Calculated properties

Co₄Pt₃Pd (P4/mmm) | PBEsol | bulk modulus B 243 GPa
V3PdCu (I4mm) | PBEsol | bulk modulus B 200 GPa